Calculated properties

[r2SCAN] 1T-palladium ditelluride, -1% uniaxial strain parallel to [11-20]: mean transverse strain ε_trans = 0.377 %
[r2SCAN] Na2LiAg3C6 (R32), +2.25% uniaxial strain along [11-20]: mean transverse strain ε_trans = -0.799 %
[r²SCAN+D3(BJ)] SeS2 (C2), +1% uniaxial strain along [010]: mean transverse strain ε_trans = -0.344 %
[HSE06] SrCO3 (strontium carbonate) (R3m, rhombohedral), +0.75% uniaxial strain parallel to [0001]: mean transverse strain ε_trans = -0.105 %
[r2SCAN] In6WO12 (R-3), -3.6% uniaxial strain along [0001]: mean transverse strain ε_trans = 1.281 %
[r²SCAN+D3(BJ)] Bi2Te3-type In2Te3 (R-3m), -2.4% uniaxial strain along [0001]: mean transverse strain ε_trans = 0.497 %
[r2SCAN] anti-CdI2-type dititanium oxide, -1% uniaxial strain parallel to [1-100]: mean transverse strain ε_trans = 0.248 %
[r2SCAN] ThNa2P2 (P-3m1, trigonal), +4.5% uniaxial strain parallel to [0001]: mean transverse strain ε_trans = -0.757 %
[r²SCAN+D3(BJ)] ordered Ge0.5Si0.5C (P-6m2, hexagonal), +1% uniaxial strain parallel to [1-100]: mean transverse strain ε_trans = -0.141 %
[r2SCAN] Cd5SSe3Te (R3m, rhombohedral), -2.4% uniaxial strain parallel to [11-20]: mean transverse strain ε_trans = 0.826 %
[HSE06] IrSr2H5 (I4mm, tetragonal), +2.4% uniaxial strain parallel to [001]: mean transverse strain ε_trans = -0.460 %
[r2SCAN] Ti2Rh (I4/mmm), -1% uniaxial strain along [001]: mean transverse strain ε_trans = 0.290 %
[r2SCAN] Pd2Ti (I4/mmm, tetragonal), -1% uniaxial strain parallel to [001]: mean transverse strain ε_trans = 0.371 %
[r2SCAN] ScSbSe (P4/nmm), +1.5% uniaxial strain along [001]: mean transverse strain ε_trans = -0.189 %
[r²SCAN+D3(BJ)] Sb2Se2Te (R3m, rhombohedral), +1.2% uniaxial strain parallel to [1-100]: mean transverse strain ε_trans = -0.380 %
[r2SCAN] NaRbTeCl6 (P312, trigonal), -3.6% uniaxial strain parallel to [1-100]: mean transverse strain ε_trans = 1.520 %
[r2SCAN] AlGa4InSb6 (P3m1, trigonal), -1.5% uniaxial strain parallel to [11-20]: mean transverse strain ε_trans = 0.348 %
[r2SCAN] Nb2C (diniobium carbide) (P-3m1, trigonal), -3.6% uniaxial strain parallel to [0001]: mean transverse strain ε_trans = 0.829 %
[r2SCAN] AlSiP (P3m1, trigonal), -4.5% uniaxial strain parallel to [0001]: mean transverse strain ε_trans = 0.927 %
[r2SCAN] MoTa2N3 (R32, rhombohedral), +2% uniaxial strain parallel to [0001]: mean transverse strain ε_trans = -0.453 %
[HSE06] Zn3Cd3S2Se4 (P3m1, trigonal), -1.6% uniaxial strain parallel to [1-100]: mean transverse strain ε_trans = 0.505 %
[r2SCAN] CaMg2Sb2 (P-3m1), +1% uniaxial strain along [11-20]: mean transverse strain ε_trans = -0.246 %
[HSE06+D3] CdI2-type VI2 (P-3m1), -3% uniaxial strain along [1-100]: mean transverse strain ε_trans = 0.781 %
[r2SCAN] GaAl3N4 (P3m1), +0.75% uniaxial strain along [0001]: mean transverse strain ε_trans = -0.141 %
[r2SCAN] Ga3BP4 (R3m), -2% uniaxial strain along [0001]: mean transverse strain ε_trans = 0.404 %
[r2SCAN] SnMgP2 (I-42d, tetragonal), +2.4% uniaxial strain parallel to [110]: mean transverse strain ε_trans = -0.738 %
[r2SCAN] Zr2S (P6_3/mmc, hexagonal), +0.75% uniaxial strain parallel to [0001]: mean transverse strain ε_trans = -0.220 %
[r2SCAN] V2SiO5 (I4_1/amd, tetragonal), -4.5% uniaxial strain parallel to [001]: mean transverse strain ε_trans = 1.167 %
[r2SCAN] rhombohedral nickel carbide, +2% uniaxial strain parallel to [11-20]: mean transverse strain ε_trans = -0.737 %
[HSE06] chalcopyrite silver gallium selenide, +0.8% uniaxial strain parallel to [110]: mean transverse strain ε_trans = -0.277 %
[r2SCAN] Au4Nb (I4/m, tetragonal), -2.4% uniaxial strain parallel to [001]: mean transverse strain ε_trans = 1.089 %
[r2SCAN] Sn5SSe3Te (R3m, rhombohedral), -1.5% uniaxial strain parallel to [0001]: mean transverse strain ε_trans = -0.088 %